Simulation summary

| crystal | symmetry | system | functional | result | measured |
|---|---|---|---|---|---|
| SiO$_{2}$ | I-4m2 | - | r2SCAN, of the electrons alone, at long wavelengths | birefringence δ 0.002; refractive index 1.447 | SiO2 (quartz, P3121): size of the birefringence = 0.00911 (single crystal, at 589 nm), refractive index = 1.5442 (at 589 nm, 293 K) |
| Ba$_{2}$IrB | P2$_{1}$/c | - | GGA-PBE | magnetization M 0.00 μB/atom | - |
| LaHgBi2 | P4/nmm | - | r2SCAN meta-GGA | magnetization M 0.00 μB/atom | - |
| BTeO$_{3}$F | R3 | - | r2SCAN+rVV10 | calculated density 4.35 g/cm³; energy above the convex hull of competing phases 49 meV per atom; E$_{coh}$ 4.98 eV/atom | - |
| Pd$_{2}$Te$_{2}$I | P-3m1 | - | r2SCAN+rVV10 | calculated density 7.48 g/cm³; energy above the convex hull of competing phases 157 meV per atom; E$_{coh}$ 3.27 eV/atom; Fermi-level density of states 0.70 per eV per atom | - |
| Cs$_{2}$AgBiBr$_{6}$ | I4/m | - | r2SCAN+rVV10 | mean atomic volume 35.3 Å3/atom | - |
| Zr2CuSb3 | P-4m2 | compare: mixture | RPBE against the same mixture | RPBE energy relative to the mixture of competing phases 49 meV per atom | - |
| BiO(NO$_{3}$) | Aem2 | - | vdW-DF-cx | ΔH$_{f}$ -0.78 eV/atom | - |
| CdSb$_{2}$Br$_{2}$ | R-3m | start: r²SCAN | GW (G₀W₀@r2SCAN) | calculated energy gap 1.42 eV | - |
| AlWSbO$_{6}$ | P3 | - | r2SCAN meta-GGA | mean atomic volume 13.2 Å3/atom | - |
| dolomite-type BaTi(BO$_{3}$)$_{2}$ | R-3 | - | r2SCAN meta-GGA | calculated density 4.18 g/cm³; energy above the convex hull of competing phases -8 meV per atom; E$_{coh}$ 6.67 eV/atom | - |
| monoclinic NaSc(SO4)2 | C2/m | - | HSE06 hybrid DFT | calculated energy gap 6.18 eV | - |